Calculations on P substituting for C in C in Fmmm (1 in 48) with rVV10 (remark: doubtful: the cells may differ in a second way, such as a distortion that only some of them made, so their differences needn't come from the stated change) yield a ΔE_sub of 3.5 eV.
With PET-OMat-S (machine-learned potential), we obtain for a Si_Ga center (next to 3 P and 1 Sb) in Ga2PSb in No. 156 (1-in-18 replacement) a ΔE_sub of 1.2 eV.
Calculations on a Sn_Ge center (site 4 of 5) in Ge5Si9 in No. 160 (1-in-15 replacement) with PBE (remark: doubtful: it includes the strain energy of another functional's geometry) yield a ΔE_sub of 0.5 eV.
Calculations on an I_Te center (next to 2 Hf and 1 Ta) in HfTaTe4 in No. 10 (1-in-16 replacement) with PET-OMAD-S (machine-learned potential) (remark: doubtful: it includes the strain energy of another functional's geometry) yield a ΔE_sub of -0.1 eV.
Calculations on Cu substituting for Ru in marcasite-type RuSb2 in Pnnm (1 in 8) with PET-OMat-S (machine-learned potential) yield a ΔE_sub of 1.2 eV.
With PET-OMat-S (machine-learned potential), we obtain for a Bi_Si center in CdSnSi2O7 in No. 5 (1-in-6 replacement) a ΔE_sub of 7.1 eV.
Calculations on a C_N center (next to 1 In and 3 Sc) in ScInN2 in No. 31 (1-in-16 replacement) with r2SCAN+D3(BJ)-ATM (remark: doubtful: it includes the strain energy of another functional's geometry) yield a ΔE_sub of 4.2 eV.
With PBE, we obtain for Pb substituting for Hf in HfTiBN in R3m (1 in 7) a ΔE_sub of 7.1 eV.